Simulation summary

- slab model of the tetragonal ZrO₂ (001) surface (P42/nmc, free-standing, 6 cation layers), hkl in the 3.6 × 3.6 × 5.2 Å cell setting, NH-for-O substitution at 2 per 26 Å² on each face: LDA on r²SCAN+rVV10 geometries (remark: not checked against measurements; sensitive to the arrangement of H) abs(E_vac(top face) − E_vac(bottom face)) 0.00 eV
- self-trapped holes (a peroxide at charge +2) in amorphous In-Ga-Zn oxide (In:Ga:Zn = 3:1:2), on atoms within a few Å of an O site at the top of the valence band, originally bonded to Zn at 1.96 Å, In at 2.05 Å, In at 2.07 Å, Fermi level at the conduction band minimum, against the perfect film: DFT-r2SCAN (remark: a learned potential made the glass; not checked against measurements, and a related check on crystals missed; one site in one model; the holes would rather be in the valence band) formation energy at charge +2 2.36 eV
- yttrium- and scandium-doped Pca2_1 Hf₀.₅Zr₀.₅O₂ with the two dopants on 3.12% and 3.12% of the cation sites respectively and 1.56% of the O sites vacant for charge compensation, zero stress, single Hf₁₅Zr₁₅YScO₆₃ SQS cell, homogeneous polarization switching with polar and spacer layers interchanged: DFT (LDA) (remark: not checked against measurements) energy of the polarization-reversed state with respect to the starting state, for a fixed dopant arrangement 19.4 meV per formula unit, Ps = ΔP/2 along the c axis 51.9 μC/cm²
- Mg-Hf co-doped wurtzite AlN with 8.33% Mg and 8.33% Hf on the cation sites, (0001) film, in-plane biaxial strain +3%, a single quasi-random Al₄₀Mg₄Hf₄N₄₈ configuration: DFT-r2SCAN (remark: the same calculation in r2SCAN+rVV10 missed its lab check) optical dielectric constant normal to the c-axis 4.54, out-of-plane optical dielectric constant (parallel to c) 4.78